DFT results

antiparallel bilayer of boron phosphide on WS2 midway between AbA Ba and AbA Cb stacking, sites lettered from the bottom, anions in capitals, strained to a common lattice by HSE06-D3(BJ) on r2SCAN+rVV10 geometries (remark: not checked against measurements; sensitive to the layer spacing, which this method didn't relax) → energy relative to AbA Ba stacking -6.43 meV per unit cell